Simulation summary

freestanding ZnO thin film with (0001) orientation and 7 cation layers derived from the wurtzite structure (P63mc), 2×2 cell, with 2 × (OH⁻ added on the positive face and H⁺ added on the negative face), doped with 1 In for Zn and 1 N for O per 36 Å² cell, dopants in the outermost cation layer at the polarization's negative face | PBEsol on r²SCAN+rVV10 geometries (remark: not checked against measurements) | solution energy (taking up bixbyite In2O3 and NH3 and giving off wurtzite ZnO and H2O) 0.923 eV per In
freestanding anatase (I41/amd) TiO2 (101) slab with 6 cation layers, bare 2×1 supercell of 39 Å² with 2 In substituting for Ti and 1 O vacancy, dopants in cation layer 2 from the surface | LDA on r²SCAN+rVV10 geometries (remark: not checked against measurements) | solution energy (taking up bixbyite In2O3 and giving off rutile TiO2) 1.437 eV per In | change in vacuum-level offset upon doping (face nearer the dopants minus far face) -0.44 eV